DFT results

With ωB97M(2)//PBE0-D3(BJ), we obtain for the gas-phase reaction Sb(NiPr2)3 → Sb(NHiPr)(NiPr2)2 + propene (remark: not checked against measurements) a one-step activation enthalpy at 298 K of 266.3 kJ mol⁻¹.
Calculations on N(CH$_3$)$_3$ overlayer on RhAl(110) with both Al and Rh exposed (lateral cell area: 1.01 nm²) with r²SCAN+rVV10//rev-vdW-DF2 (remark: not checked against measurements) yield a mean adsorption energy (per adsorbate, negative for favorable adsorption) at a surface density of 1.0 nm⁻² of -1.13 eV, a mean adsorption energy (per adsorbate, negative for favorable adsorption) at a surface density of 2.0 nm⁻² of -1.02 eV and a mean adsorption energy (per adsorbate, negative for favorable adsorption) at a surface density of 3.0 nm⁻² of -0.78 eV.
Calculations on HNMe2 adsorbed on hydroxylated bixbyite Y2O3(111), with 3.1 bridging OH per nm² (coverage 0.52 × 10¹⁴ cm⁻², molecular state) with RPBE-D3//r²SCAN+rVV10 (remark: not checked against measurements) yield an E$_{ads}$ (negative for stable adsorption) of -1.02 eV.
With ωB97M-V//ωB97X-D3(BJ), we obtain for the gas-phase dissociative ionization e⁻ + RhCp(C2H4)(CO) → RhCp(C2H4)⁺ + CO + 2 e⁻ (remark: not checked against measurements; far from the other functionals) a thermochemical threshold E$_{th}$(0 K) of 8.51 eV.
With r2SCAN, we obtain for an O atom (bonded to 2 In and 1 Ga; 3.69 Å from the defect) at an O vacancy holding one H (charge +1; as H on metal; the missing O was bonded to 3 In; nearest metals In at 1.9 Å, In at 2.1 Å, In at 2.1 Å, Zn at 3.2 Å and Zn at 3.4 Å) in amorphous InGaZnO4 of low density (4.75 g/cm³) (remark: not checked against measurements; a learned potential made the glass; without the cell's charged background, about 0.2 eV higher per unit of positive charge; with the core hole its sign may differ) an O 1s binding energy shift without final-state effects, relative to the O average in the defect-free film of -0.09 eV and an initial-state O 1s core-level shift (CLS) from the same atom's binding energy in the pristine structure of 0.35 eV.
With ωB97M-V//ωB97X-D3(BJ), we obtain for the gas-phase dissociation MgH(iPr)⁺ → Mg(iPr) + H⁺ (remark: not checked against measurements) a 0 K dissociation energy of 8.86 eV.
Calculations on the reaction Mo(cht)(CO)3 → Mo(cht)(CO)2* + CO (Mo(cht)(CO)3 = tricarbonyl(cycloheptatriene)molybdenum) at a full inhibitor layer of acetylacetone (enol) (bound by Hacac + OH* → C5H7O2* + H2O; 3.6 per nm²) on amorphous Al2O3 with 7.2 OH per nm² (1.11 nm² cell) with HSE06-D3(BJ)//r²SCAN+rVV10 (remark: not checked against measurements; a surface atom is drawn up, over an unknown barrier; one patch of a glass that a learned potential made; the slab has a lower form) yield a reaction energy to the adsorbed products, relative to the separated reactants of 1.62 eV and an overall energy change of reaction from isolated reactants to isolated products of 1.96 eV.
With PBEsol on r²SCAN geometries, we obtain for Ru impurity in cubic TiC (Fm-3m) (chemical-potential range limited by precipitation of the pure elements or by vacancies forming spontaneously, without other compounds as competing phases) (remark: not checked against measurements) a Ti-rich equilibrium activation enthalpy of interstitial diffusion, with its most stable site as the zero of energy of 7.07 eV and a C-rich equilibrium activation enthalpy of interstitial diffusion, with its most stable site as the zero of energy of 7.74 eV.
With r²SCAN ΔSCF on HSE06 geometries, we obtain for an O atom (bonded to 2 Si at 1.60 to 1.68 Å with an angle of 153°; 2.5 Å from the defect's centre; 0.3 Å into the amorphous SiO2 from the interface) at a regular Si-Si bond with added H (charge -1; 1.2 Å into the Si from the interface) in a stack of N-incorporated SiO$_2$ on Si(001) (remark: atoms' shifts narrowly missed their lab check; one small model of the interface; atoms move off their sites) an O 1s XPS peak shift toward higher binding energy from the average position inside the amorphous SiO$_2$ before the defect is introduced of -1.51 eV.
Calculations on a C atom (bonded to 3 H and C) of gaseous ethanethiol (EtSH) (isolated gas-phase molecule) with r²SCAN on r²SCAN+rVV10 geometries yield a ground-state partial charge on C from Bader analysis of 0.04 e and a Bader charge on C in the core-hole state, including the charge of the hole of -1.12 e.
Calculations on gaseous ZrCl4(OH2) (name: aquatetrachlorozirconium) with ωB97M-V//ωB97X-D3(BJ) yield a Cl 3p character of the orbital vacated on vertical ionization of 99 % and a root-mean-square radius of the orbital emptied on vertical ionisation of 2.2 Å.
Calculations on H interstitial in an amorphous In-Zn mixed oxide (In:Zn = 5:1 by moles of metal) (number of atoms: 174, sample index: 3) with HISS (remark: a learned potential made the glass; the activation energy is too high, to judge by measurements; corrected for the glass's own relaxation) yield a long-range diffusion barrier relative to the most stable site, q = +1 of 1.25 eV.
Calculations on amorphous Cu$_{50}$Zr$_{50}$ with one Cu atom replaced by Al (sample mean, one value per site) with PBEsol on r²SCAN geometries (remark: the same calculation in r2SCAN missed its lab check; a learned potential made the glass; some hops end in hardly any well; only 1 site gave a value; sites were chosen for an easy hop of the host's atom) yield a vacancy-hop activation energy relative to Cu self-diffusion (migration barrier difference minus binding energy) of -0.45 eV.
Calculations on lithium hopping between interstitial positions in o-HfO$_2$ (Pca2$_1$) (path: the lowest for long-range travel along one line, charge +1) with PBEsol (remark: not checked against measurements) yield a lowest principal value of the elastic dipole difference, saddle point minus orientation-averaged ground state (positive = expansive) of -6.2 eV, a second-largest eigenvalue of the migration dipole tensor P$_{sad}$ − ⟨P$_{gs}$⟩, ground state averaged over its orientations, positive sign for dilation of 1.1 eV and a maximum eigenvalue of the elastic dipole difference P$_{saddle}$ − ⟨P$_{gs}$⟩, with ⟨ ⟩ the average over orientations (positive = expansive) of 5.5 eV.
With optB88-vdW//rev-vdW-DF2, we obtain for the reaction SiCl2I* → SiCl2* + I* on Si-terminated Mo3Si(110) (remark: not checked against measurements) a reaction energy with each species adsorbed separately of 0.01 eV.
Calculations on perovskite BaTiO$_3$ with 7 Ti replaced by Zr in a supercell of 8 formula units (single SQS realization, relaxed to zero stress then held at constant strain, R-3 symmetry, a ≤ b ≤ c in the pseudocubic frame, monodomain state at 0 K) with LDA (remark: the same calculation in r2SCAN+rVV10 missed its lab check; a very soft mode makes the permittivity uncertain along one axis; functionals disagree on whether it's polar) yield a smallest eigenvalue of the static dielectric tensor of 229, an intermediate principal value of the static permittivity tensor of 229 and a largest principal zero-frequency dielectric constant of 310.
Calculations on gaseous InH(OH)2 (name: hydridodihydroxoindium) with B2GP-PLYP-D3(BJ)//ωB97X-D3(BJ) (remark: not checked against measurements) yield an ionisation energy (vertical) of 10.85 eV, an adiabatic ionization energy (rearranged cation) of 7.38 eV, an electron affinity (adiabatic) of 0.81 eV and a vertical electron detachment energy of the anion of 1.79 eV.
Calculations on manganese incorporated on the silicon sublattice in β-Si$_3$N$_4$ with HSE06 (remark: this method missed its lab check) yield a most positive thermodynamically stable charge state of 1 e and a lowest value of q among the stable charge states of -2 e.
With r²SCAN with HSE06 band edges, we obtain for rhenium incorporated on the germanium sublattice in zinc-blende Ge$_{0.5}$Si$_{0.5}$ (F-43m) (under the most favourable growth conditions for the dopant, Δμ_Re = -1.16 eV and Δμ_Ge = 0 eV relative to the elemental phases) (remark: not checked against measurements) a defect formation energy at the valence band maximum (q = -1) of 3.95 eV, a defect formation energy at the valence band maximum (q = -2) of 5.37 eV, a defect formation energy at the valence band maximum (q = -3) of 6.97 eV and a formation energy ΔE$_f$ with the Fermi level at the center of the bandgap of 3.41 eV.
With r²SCAN+rVV10 on r²SCAN geometries, we obtain for cleavage on the (0001) plane of TaN (P-6m2) (WC-type structure, with a stepped cut in a cell of 2.94 × 5.09 Å) (remark: not checked against measurements; may be of another magnetic state; r2SCAN probably overstates the clean faces' magnetism) a relaxed cleavage energy (sum over both faces, most stable structure found in r2SCAN) of 7.80 J m⁻².
With CCSD(T)//ωB97X-D3(BJ), we obtain for the gas-phase ligand-exchange reaction MoOF$_4$ + Al(CH$_3$)$_3$ → MoO(CH$_3$)F$_3$ + Al(CH$_3$)$_2$F (remark: not checked against measurements) a heat of reaction ΔH at 298 K of -91.8 kJ mol⁻¹.
With LAK on r²SCAN geometries, we obtain for a Ga atom (bonded to 4 O at 1.83 to 1.92 Å) (the lower in coupling of 2 such) in amorphous Ga-Zn mixed oxide with a molar Ga-to-Zn ratio of 2:1 (no defects, quench #1) (remark: such values missed their lab check; a learned potential made the glass) a C_Q(⁷¹Ga) of 14.2 MHz.
With r²SCAN-D4//ωB97X-D3(BJ), we obtain for vapor-phase W(CO)$_4$(PF$_3$) splitting into neutral W(CO)$_3$(PF$_3$) and CO fragments (remark: not checked against measurements) a 0 K bond dissociation energy of 2.15 eV.
With binary-encounter-Bethe (BEB) theory on Hartree-Fock orbitals with an ωB97M-V threshold, we obtain for gaseous ScCp2 (name: bis(cyclopentadienyl)scandium) (remark: not checked against measurements; Hartree-Fock's electronic state may differ from DFT's) a 8 eV total electron ionisation (EI) cross-section of 0.459 Å², a 10 eV total electron ionisation (EI) cross-section of 1.74 Å², a 12 eV total electron ionisation (EI) cross-section of 3.50 Å², a 15 eV total electron ionisation (EI) cross-section of 6.02 Å², a 20 eV total electron ionisation (EI) cross-section of 11.2 Å² and a 30 eV total electron ionisation (EI) cross-section of 18.7 Å².
Calculations on the aqueous cleavage of the Si-N bond of Si(OSi(OH)3)(OH)2-NHSiH3 (a cluster model of nitride with silica on it) by F⁻ (3 further explicit waters, etchant at 1 mol/L, associative path) with LC-ωPBE-D3(BJ)/SMD//B3LYP-D4 (remark: this method missed its lab check; ωB97M-V's Si-N barriers are far below those from measured etch rates) yield a Gibbs energy of activation at 25 °C taken as the largest increase from the reactants or any preceding minimum of 60.6 kJ mol⁻¹ and a base-10 logarithm of the per-bond Eyring rate in s⁻¹ at 25 °C and an etchant concentration of 1 mol L⁻¹ of 2.2.
Calculations on interstitial B in rock-salt ZrN (Fm-3m) (in the lowest form on its migration path) with PBEsol (remark: a rival form or path lies close; not checked against measurements) yield an algebraically smallest eigenvalue of P$_{ij}$, the elastic dipole tensor (positive if the crystal expands) of 12.9 eV, a median of the three elastic dipole tensor eigenvalues (positive when the crystal tends to expand) of 26.1 eV and a largest principal value of the elastic dipole tensor (positive for lattice expansion) of 26.1 eV.
Calculations on Ti(C$_6$H$_6$)$_2$* → Ti(C$_6$H$_6$)* + C$_6$H$_6$* on Al-terminated γ-TiAl(110) with rev-vdW-DF2 (remark: the saddle is mainly another motion than the bond's breaking) yield a r(Ti···C) of the scissile bond in the transition structure of 2.26 Å, an absolute value of the transition-state imaginary frequency, frozen slab of 148 1/cm, a net Bader charge on the adsorbate in the activated complex of 0.26 e and a ZPE correction to E$_a$,fwd of -0.01 eV.
With r²SCAN+rVV10, we obtain for an interstitial hydrogen atom in monoclinic As$_2$Te$_3$ a QTAIM charge of the H atom with the defect in the +1 charge state of -0.17 e and a QTAIM charge of the H atom with the defect in the -1 charge state of -0.27 e.
Calculations on CH3CH2CH3 adsorbed on Ni-terminated δ-Ni2Si(100) (axes b < a < c) with r²SCAN+rVV10//rev-vdW-DF2 (remark: the same calculation in rev-vdW-DF2 missed its lab check on binding energies) yield a harmonic Gibbs free energy of adsorption at 10 Pa and 200 °C of 0.44 eV, a harmonic Gibbs free energy of adsorption at 10 Pa and 300 °C of 0.67 eV and a harmonic Gibbs free energy of adsorption at 10 Pa and 400 °C of 0.90 eV.
Calculations on SiBr$_3$I* on Si-terminated t-MoSi$_2$(112) with detailed balance with unit sticking on r²SCAN+rVV10//rev-vdW-DF2 (remark: the same calculation in rev-vdW-DF2 missed its lab check on binding energies; an adsorbate has partly split) yield a log10 of the desorption rate constant in s⁻¹ at 200 °C of 7.7, a log10 of the desorption rate constant in s⁻¹ at 300 °C of 9.1 and a log10 of the desorption rate constant in s⁻¹ at 400 °C of 10.1.
Calculations on the decomposition of surface-bound CH$_3$CH$_2$NHCH$_3$ to surface-bound CH$_3$CHNHCH$_3$ and hydrogen adatom on Ru(10-15) with harmonic transition-state theory on r²SCAN+rVV10//rev-vdW-DF2 (remark: the same calculation in rev-vdW-DF2 missed its lab check on barriers) yield a base-10 logarithm of the forward reaction rate constant in s⁻¹ at 200 °C of 8.7, a base-10 logarithm of the forward reaction rate constant in s⁻¹ at 300 °C of 9.4, a base-10 logarithm of the forward reaction rate constant in s⁻¹ at 400 °C of 9.9, a log10 k$_b$ (s⁻¹ per site, unit coverages) at 300 °C of 4.7 and a log₁₀ of the surface reaction probability per collision from the gas phase at 300 °C of 0.0.
Calculations on nickel in place of aluminum at an asymmetric 52.2° Σ75 (3 -4 0)/(2 -11 10) grain boundary in NiAl with the CsCl structure (3.25 antisites per square nanometer, most stable of the structures examined) with r²SCAN + Landauer transport (remark: this method missed its lab check on pure metals' clean boundaries; may depend on the cell's size; may not be converged) yield an AR of 0.750 fΩ m², an average electron reflection coefficient, incident from the (3 -4 0) grain of 43.3 %, an average electron reflection coefficient, incident from the (2 -11 10) grain of 43.9 % and an area-normalised Landauer conductance, G/A of 0.5812 ×10¹⁵ S/m².